Calculated properties

| compound | space group | theory | remark | result |
|---|---|---|---|---|
| Fm-3m Rb2O(111) on P63/mmc MoSe2(0001) | - | r2SCAN+rVV10 with HSE06 band edges | - | valence offset (film less substrate) 0.331 eV; conduction offset (film less substrate) 1.68 eV |
| fcc Au (110)/monoclinic YNbO4 (22-1) interface, lattice match 2 | - | r2SCAN+rVV10 | - | shortest distance across 2.24 Å; interface dipole 0.232 eV |
| Fm-3m Pt(100) on Fm-3m ScN(100) | - | r2SCAN+rVV10 with HSE06 band edges | this method failed a lab check: a barrier's change between two metals on one substrate | electron barrier 0.262 eV; hole barrier 0.662 eV |
| Sr4Al6O12Te | #217 | r2SCAN | - | volume 18.0 Å³/atom |
| I41md NbP(101) on Pnma TaVO5(010) | - | r2SCAN+rVV10 | this method failed a lab check: work of separation | work of separation 1.83 J/m² |
| bcc Mo (110)/cubic Cu3TaS4 (110) interface | - | r2SCAN+rVV10 | this method failed a lab check: work of separation | work of separation 2.39 J/m² |
| Pnma SrY2O4(100) on P63/mmc WSe2(0001) | - | r2SCAN+rVV10 with HSE06 band edges | - | valence offset (film less substrate) -0.175 eV; conduction offset (film less substrate) 3.71 eV |
| P-3m1 PtS2(0001) on P42/nmc HfO2(101) | - | r2SCAN+rVV10 | - | work of separation 0.704 J/m²; shortest distance across 2.84 Å; interface dipole -0.552 eV |
| tetragonal Ca4As2O (001)/trigonal ZrSe2 (0001) interface | - | r2SCAN+rVV10 | - | work of separation 0.624 J/m²; shortest distance across 3.05 Å; interface dipole -1.62 eV |
| La2Ga6Al | #38 | r2SCAN | - | volume 23.0 Å³/atom |
| orthorhombic Ba5Sb4 (100)/cubic Ge (100) | - | r2SCAN+rVV10 with HSE06 band edges | - | valence offset (film less substrate) -0.435 eV; conduction offset (film less substrate) -0.392 eV |
| monoclinic NbTe2 (20-1)/monoclinic Ta2O5 (100) interface | - | r2SCAN+rVV10 | this method failed a lab check: work of separation | work of separation 0.334 J/m² |
| orthorhombic LaGaO3 (001)/cubic AlP (110) interface | - | r2SCAN+rVV10 | - | work of separation 1.94 J/m²; shortest distance across 1.83 Å; interface dipole -1.86 eV |
| body-centered tetragonal In (001)/monoclinic Nb6C5 (021) interface, lattice match 2 | - | r2SCAN+rVV10 | - | work of separation 2.05 J/m²; shortest distance across 2.31 Å; contact potential 0.705 eV |
| AlIr/HfO2 interface | - | r2SCAN with HSE06 band edges | a learned potential made the glass; doubtful | hole barrier 3.94 eV |
| MoxW1−xTe2 (x = 0.5)/MoS2 heterobilayer | - | r2SCAN+rVV10 with HSE06 band edges | this method failed a lab check: barrier for holes | hole barrier from the lower sheet into the upper -1.26 eV |
| I4/m Ti5Te4(110) on Fm-3m RbI(100) | - | r2SCAN+rVV10 with HSE06 band edges | this method failed a lab check: a barrier's change between two metals on one substrate | electron barrier 1.70 eV; hole barrier 2.90 eV |
| NiSi2/GaSb (001) Schottky junction | - | r2SCAN with HSE06 band edges | this method failed a lab check: a barrier's change between two contacts on one III–V crystal; this method failed a lab check: a barrier's change between two nitrides or other such compounds on Si or Ge | electron barrier 0.400 eV; hole barrier 0.138 eV |
| hexagonal Ru (10-10)/fcc Cu (111) interface | - | r2SCAN+rVV10 | - | work of separation 3.90 J/m²; shortest distance across 2.39 Å; contact potential -0.0969 eV |
| In0.75Al0.25As0.5625P0.4375–InxAl1−xAs (x = 0.5625) heterointerface, pseudomorphic on InP(001) | - | HSE06 with spin–orbit coupling | - | electron barrier from the first layer into the second 0.0621 eV; hole barrier from the first layer into the second -0.0744 eV; calculated first layer's gap 1.31 eV; calculated second layer's gap 1.29 eV |
| 1T-PdTe2 (0001)/hexagonal SrAs (10-10) interface | - | r2SCAN+rVV10 | this method failed a lab check: work of separation | work of separation 0.996 J/m² |
| hexagonal Na3As (0001)/cubic CdS (111)A interface | - | r2SCAN+rVV10 | - | work of separation 1.07 J/m²; shortest distance across 2.67 Å; interface dipole -2.01 eV |
| monoclinic Ga2O3 (100) with a fcc Al (100) overlayer | - | r2SCAN+rVV10 with HSE06 band edges | this method failed a lab check: a barrier's change between two metals on one substrate | electron barrier -0.0529 eV; hole barrier 4.22 eV |
| amorphous SiO2/HfO2 gate stack with 75% Mg–25% Al oxide dipole layer | - | r2SCAN | a learned potential made the glass | threshold shift -0.286 V; added thickness 1.61 Å; energy per cation from its crystalline oxide 0.120 eV |
| orthorhombic MoO3 (100)/tetragonal AlInP2 (100) [zincblende (110)] interface | - | r2SCAN+rVV10 | - | work of separation 0.840 J/m²; shortest distance across 1.67 Å; interface dipole 0.969 eV |
| tetragonal Si3Ge (112) [diamond structure (110)]/cubic ScNiSb (110) interface | - | r2SCAN+rVV10 | - | work of separation 2.16 J/m²; shortest distance across 2.27 Å |
| fergusonite NdNbO4 (110)/hexagonal ZnO (10-10) | - | r2SCAN+rVV10 with HSE06 band edges | 4f levels left out | valence offset (film less substrate) -0.745 eV; conduction offset (film less substrate) 1.92 eV |
| monoclinic MgWO4 (010)/rhombohedral Al2O3 (01-12) interface | - | r2SCAN+rVV10 | - | work of separation 1.82 J/m²; shortest distance across 1.94 Å; interface dipole -1.26 eV |
| In0.6875Al0.0625Ga0.25As–In0.5Al0.0625Ga0.4375As heterointerface, pseudomorphic on InP(001) | - | HSE06 with spin–orbit coupling | - | electron barrier from the first layer into the second 0.0904 eV; hole barrier from the first layer into the second 0.0717 eV; calculated first layer's gap 0.578 eV; calculated second layer's gap 0.740 eV |
| VS2/1L WSSe (S side down) | - | r2SCAN+rVV10 with HSE06 band edges | this method failed a lab check: a barrier's change between two contacts, against spectra | electron barrier 1.42 eV; hole barrier 0.507 eV |
| W (110) coating on polar orthorhombic hafnia-structured ZrO2 (110) | - | r2SCAN+rVV10 with HSE06 band edges | - | electron barrier 1.73 eV |
| Ba4P2O | #64 | r2SCAN+rVV10 | - | net magnetic moment 0.00 μB/atom |